Crystal & System & Method & Remark & Harmonic free energy of adsorption at 10 Pa (200 °C) [eV] & Harmonic free energy of adsorption at 10 Pa (300 °C) [eV] & Harmonic free energy of adsorption at 10 Pa (400 °C) [eV] \\
\hline
Al(C$_2$H$_5$)$_2$F/Ni$_2$Al$_3$(10$\bar{1}$1) (Al-terminated) & - & RPBE//rev-vdW-DF2 & the same calculation in rev-vdW-DF2 missed its lab check on binding energies & 0.32 & 0.60 & 0.87 \\
Ni(iPr-dad)2 adsorbed on Al-terminated NiAl(100) & iPr-dad: 1,4-diisopropyl-1,4-diazabutadiene & optB88-vdW//rev-vdW-DF2 & the same calculation in rev-vdW-DF2 missed its lab check on binding energies & -1.34 & -1.00 & -0.66 \\